ordered BeGeAs$_{0.5}$P$_{1.5}$ (space group C2, monoclinic)
functional: Boltzmann equation in r2SCAN
off-diagonal fraction κ$_{OD}$/κ$_L$ at 300 K (BTE, r2SCAN): 0.10 %
κ$_L$ anisotropy (max/min) at 300 K from the r²SCAN phonon BTE: 1.09
smallest principal value of the lattice thermal conductivity tensor at 300 K from the Boltzmann transport equation with r²SCAN: 49.62 W/m-K
⟨Γ/ω⟩ (phonon BTE, r2SCAN, 300 K): 0.26 %
directionally averaged lattice thermal conductivity κ$_L$ at 300 K from the r2SCAN phonon BTE: 51.51 W/m-K

(10$\bar{1}$2)-oriented Al$_2$Cu$_3$Sc surface (space group P6$_3$/mmc, hexagonal)
functional: r2SCAN meta-GGA
surface energy per unit area: 1.7 J m⁻²

hexagonal GaP
functional: perturbation theory (r2SCAN)
high-frequency dielectric constant ε$_∞$ used in the AMSET calculation: 9.2

ScNiB4 (space group Pbam)
functional: r2SCAN meta-GGA
formation energy from the elements: -0.6 eV atom⁻¹

Fe$_2$Sr$_3$O$_5$ (space group Immm, orthorhombic)
functional: HSE06 hybrid DFT
calculated E$_{gap}$: 2.1 eV

cubic RbNiF3 (space group Pm-3m)
functional: r2SCAN+U
formation energy from the elements: -2.6 eV atom⁻¹

In$_2$ZnGeN$_4$ (space group I$\bar{4}$2m, tetragonal)
functional: HSE06+D3
formation energy from the elements: -0.1 eV atom⁻¹

Re$_2$Zr$_4$N (space group Fd$\bar{3}$m, cubic)
functional: G0W0 from r2SCAN
G0W0 quasiparticle lifetime of electrons 2 eV above the Fermi level: 10.0 fs
G0W0 electron inelastic mean free path at 2 eV: 1.7 nm
G0W0 electron inelastic mean free path at 5 eV: 0.4 nm
G0W0 quasiparticle lifetime of holes 2 eV below the Fermi level: 4.0 fs
hole IMFP at 2 eV (G0W0): 0.5 nm

V$_2$CaO$_5$ (space group Pmmn, orthorhombic)
functional: r2SCAN meta-GGA
calculated direct band gap: 1.17 eV

(1 1 1)-oriented VLaN$_3$ surface (space group C2/m, monoclinic)
functional: r2SCAN meta-GGA
surface energy per unit area: 0.8 J m⁻²

(10$\bar{1}$4)-oriented GaY$_2$Te surface (space group R$\bar{3}$m, rhombohedral)
functional: r2SCAN meta-GGA
surface energy per unit area: 0.7 J m⁻²

ScTe$_2$ (space group Pnma, orthorhombic)
functional: r2SCAN+U+rVV10
bulk modulus: 40 GPa

MoIn$_2$O$_6$ (space group P321, trigonal)
functional: r2SCANh
low-frequency dielectric constant: 29

BeZr$_3$N (space group Cmcm, orthorhombic)
functional: r2SCAN meta-GGA
mean atomic volume: 16 A^3/atom

Zr$_7$Hf (space group P$\bar{6}$m2, hexagonal)
functional: r2SCAN with the coupling to phonons
electronic heat capacity coefficient γ$_{el}$ (r2SCAN functional): 19.41 mJ/(mol K²)

BiSb$_2$Se$_4$ (space group R$\bar{3}$m, rhombohedral)
functional: r2SCAN+rVV10
mean atomic volume: 28 A^3/atom

(1 3 0)-oriented PbSc$_3$S surface (space group Cmcm, orthorhombic)
functional: r2SCAN meta-GGA
workfunction: 3.6 eV

Ag$_2$PrSi$_2$ (space group I4/mmm, tetragonal)
functional: r2SCAN meta-GGA
remark: 4f moments left out
net magnetization: 0.0 μB/atom

In$_2$SrAs$_2$ (space group P6$_3$/mmc, hexagonal)
functional: HSE06 hybrid DFT
calculated direct band gap: 0.20 eV
density: 5.45 g/cm3
energy above the convex hull of competing phases: -51 meV atom⁻¹

langasite-type TaGa$_3$Sr$_3$Si$_2$O$_{14}$
functional: G0W0 from r2SCAN, with spin-orbit coupling where it matters, at 300 K
hole DOS effective mass (G0W0): 7.60 m_e

ZnAg$_2$SiO$_4$ (space group Pc, monoclinic), bands: hse06, direction: fastest, kelvin: 600, field: 100, length: 50, screening: 0.01
functional: ensemble Monte Carlo (on r2SCAN's valleys corrected by HSE06, with an input set by hand)
remark: with an input chosen by hand
mean electron velocity over the first 50 nm of travel (E = 100 kV/cm, T = 600 K): 2.18 10⁷ cm/s
Monte Carlo electron mobility along the field at 600 K: 550 cm²/(V s)

Cd$_2$CaO$_3$ (space group Immm, orthorhombic)
functional: phonons at Γ and the response to a field (r2SCAN)
static dielectric constant used in AMSET: 16.1
effective polar phonon frequency in energy units: 61 meV

Ho$_3$S$_2$ (space group R$\bar{3}$m, rhombohedral)
functional: r2SCAN meta-GGA
remark: 4f moments left out
highest magnetic moment on any atom: 0.16 Bohr magnetons
μ$_{0M}$: 0.10 T
spin polarization ratio at the Fermi energy (absolute value): 28 %

WTaO$_5$ (space group P$\bar{1}$, triclinic)
functional: r2SCAN+U
minimum optical vibrational frequency: 75 cm-1